According to HSE06 hybrid DFT, the (110) facet of Na5Cl4Br (space group C2/m, monoclinic) (7.6-Å-thick slab) has a theoretical band-gap energy of 5.52 eV.
At the HSE06 hybrid DFT level, a (100) film of TaMg2N3 (approximately 10 Å in thickness, {11-20}-oriented in the parent hexagonal frame, zinc in place of the outermost magnesium) shows a theoretical band-gap energy of 3.59 eV.
According to HSE06 hybrid DFT, the (10-10) facet of CuCaAs (space group P-62m, hexagonal) (11.7-Å-thick slab) has a theoretical band-gap energy of 0.44 eV.
According to HSE12s, the (10-11) facet of Zr2Mg3 (space group R-3m, rhombohedral) (11.0-Å-thick slab) has a theoretical band-gap energy of 0.00 eV.